DFT results

Pd3Se2 [R32] by N12 → electronic DOS in a window of about ±0.2 eV centered on the Fermi energy 0.375 states/eV per atom
SrAl2 [I4_1/amd] by r2SCAN meta-GGA → ρ × λ parallel to the c axis 30.07 10⁻¹⁶ Ω m²
KBC [P-6m2] by PBEsol+D3(BJ) → lowest ω_opt(Γ) (< 0 if imaginary) 174.7 1/cm
HfW2C2 [R-3m] by DFT (PBEsol) → electronic DOS in a window of about ±0.2 eV centered on the Fermi energy 0.434 states/eV per atom, isotropic shear modulus μ (Hill approximation) 166.8 GPa, E_VRH 424.2 GPa, elastic tensor component C11 537.0 GPa, elastic tensor component C12 145.2 GPa, elastic tensor component C13 227.5 GPa
CsRbMg2Cl6 [Fm-3m] by DFT-LDA → polycrystalline shear wave velocity 2.694 km/s, Debye temperature Θ_D from the average sound velocity 309.8 K
Li4OI2 [I4/mmm] by r2SCAN meta-GGA → electron effective mass m* 0.63 m0
In3Ga2P3As2 [Imm2], +1% (001) biaxial strain by HSE06 hybrid DFT → a 4.140 Å, b lattice parameter 4.140 Å, lattice parameter c 28.92 Å, density 4.868 g/cm3, mean NN distance 2.494 Å, minimum first-shell distance around In 2.549 Å
Cd2HgBe2Te5 [R3m] by SevenNet-0+D3(BJ) (machine-learned potential) → compression modulus 46 GPa
Ga3AlPSb3 [Cm] by DFT (PBEsol) → cell volume per atom 26.3 Å^3/atom
Ni2AuSn2 [P3m1], at 9 GPa by PBEsol+DMFT → maximum long-time d-shell magnetic moment in the paramagnetic phase 0.048 Bohr magnetons, largest instantaneous d-shell magnetic moment 0.942 Bohr magnetons, mass enhancement m*/m 1.176
Cd4ZnSTe4 [Cm] by r2SCAN meta-GGA → average distance d_avg from Cd to the 4 nearest atoms 2.782 Å
Pd4PtAg4 [I4/mmm], -2% [001] uniaxial strain by PET-OMat-S (machine-learned potential) → cell volume per atom 16.3 Å^3/atom
CsOsF6 [R-3], -3% [1-100] uniaxial strain by r2SCAN meta-GGA → maximum local spin moment 1.673 Bohr magnetons, strain-induced change in total energy 1.542 meV/atom, uniaxial stress σ (positive in tension) -0.996 GPa
AgTaW2Mo4 [P4/mmm] by PET-MAD-S 1.6 (machine-learned potential) (remark: without LO-TO splitting) → maximum zone-center phonon frequency (no LO-TO splitting) 231 1/cm
LuTaS4 [C2/c] by DFT (PBEsol) → cell volume per atom 20.2 Å^3/atom
MgTa2Zr [P4mm], cell parameters taken from MgHf2Zr by HSE06 hybrid DFT → electronic DOS in a window of about ±0.2 eV centered on the Fermi energy 0.852 states/eV per atom, mean Fermi speed 2.860 10⁵ m/s